{"formula": "wulfenite (lead molybdate)", "sg": "I4₁/a", "case": "(101) face", "xc": "r2SCAN", "surface formation energy [J m⁻²]": 0.32}
{"formula": "ordered W₀.₈₇₅Mo₀.₁₂₅", "sg": "R-3m", "case": "(12-32) face", "xc": "r2SCAN", "surface formation energy [J m⁻²]": 3.64}
{"formula": "Mg₅P₈", "sg": "C2/m", "case": "(010) face", "xc": "r2SCAN", "surface formation energy [J m⁻²]": 0.57}
{"formula": "Ti₂Mn₄Al₃", "sg": "P-3m1", "case": "(10-12) face", "xc": "r2SCAN", "surface formation energy [J m⁻²]": 1.90}
{"formula": "Ir₄ZnAl₃", "sg": "Pmmm", "case": "(112) face", "xc": "r2SCAN", "surface formation energy [J m⁻²]": 2.32}
{"formula": "y-yttrium disilicate", "case": "(001) face", "xc": "r2SCAN", "surface formation energy [J m⁻²]": 1.08}
{"formula": "TbCr₄Al₈", "sg": "I4/mmm", "case": "(100) face", "xc": "r2SCAN", "surface formation energy [J m⁻²]": 1.50}
{"formula": "MgAu₇Al₂", "sg": "I4/mmm", "case": "(101) face", "xc": "r2SCAN", "surface formation energy [J m⁻²]": 0.98}
{"formula": "orthorhombic magnesium silicon nitride", "case": "(110) face", "xc": "r2SCAN", "surface formation energy [J m⁻²]": 2.15}
{"formula": "Li₂CaSiS₄", "sg": "I-42m", "case": "(110) face", "xc": "r2SCAN", "surface formation energy [J m⁻²]": 0.52}
{"formula": "Sr₂P₄O₁₂·6H₂O", "sg": "P-1", "case": "(001) face", "xc": "r²SCAN+rVV10", "surface formation energy [J m⁻²]": 0.41}
{"formula": "Sr3Cu2Sc2O5S2", "sg": "I4/mmm", "case": "(103) surface", "xc": "r2SCAN", "surface formation energy [J m⁻²]": 0.91}